{"formula": "KInSbH(11-20)", "sg": "R3m", "case": "13.6 Å film", "xc": "HSE06", "ionization potential [eV]": 4.3}
{"formula": "Hf4SiP(101)", "sg": "P4/mcc", "case": "4.0 Å film", "xc": "HSE06", "work function [eV]": 3.5}